Simulation summary

When Sn5Se5S (C2/m) is calculated with r²SCAN+SOC, the density of states within about 0.4 eV of the Fermi level is 0.385 states/eV per atom. We ran DFT-PBEsol on the (1 1 0) surface plane of CdCu2SiS2Te2 (No. 42) (11.5 Å thick layer) and found that its ionization potential is 5.27 eV.